1. HfIn2CdO6 (space group No. 146), in the CdIn2GeO6 lattice: HSE06 computed Eg^dir 4.151 eV
2. MgK2GeSe4 (space group No. 121), (110) biaxial strain, ε = +1.2%: HSE06 computed Eg^dir 2.988 eV
3. WCaO4 (space group No. 13): HSE06 computed Eg^dir 5.105 eV
4. InB3AsBi3 (space group No. 38): HSE06 computed Eg^dir 0.327 eV
5. CdAg2SiSe4 (space group No. 121), under uniaxial strain of -1% in the [001] direction: HSE06 computed Eg^dir 1.425 eV, total energy per atom referenced to zero strain 0.262 meV per atom, applied uniaxial stress (σ > 0 for tension) -0.321 GPa
6. CaSrO2 (space group No. 141): MS2 computed Eg^dir 3.744 eV
7. Bi3Ba6IBr2 (space group No. 12): ωB97X computed Eg^dir 5.080 eV
8. InCu2TlCl6 (space group No. 148), P = 4 GPa: GW (G₀W₀@HSE06) computed Eg^dir 3.945 eV